Computed values

NbSnS2Se2 (P2/m), sheet, 1 layer | PBE+D3(BJ) (remark: doubtful: the cell's symmetry or starting geometry may have kept it from a lower structure) | density of states within about 0.2 eV of the Fermi energy 0.469 states/eV per atom